Q: What does r2SCAN give for HNb12Sb4 in P-4m2?
A: The magnetic moment per atom is 0.00 μB per atom.